DFT results

r2SCAN+U gives Sr3CoTa2O9 in P-3m1 an average spin moment per Co atom including induced moments of 3 μ_B.
r2SCAN with spin–orbit coupling predicts that CsRbCO3 in C2/c has a SOC-induced valence-band spin splitting of 0.00 meV, a valence-band spin-splitting coefficient α of 0.00 eV Å, a spin-splitting energy ΔE (CB) of 0.00 meV and a linear spin-splitting coefficient of the conduction band of 0.00 eV Å.
r2SCAN+U predicts that MgVF6 (magnesium vanadium fluoride) in P-1 has an E_f of -3.34 eV atom⁻¹.
r2SCAN gives PtSbAs in P21/c an unsigned quadrupole coupling constant (QCC) of As of 47.5 MHz and a highest pure quadrupole resonance frequency of arsenic of 24.2 MHz.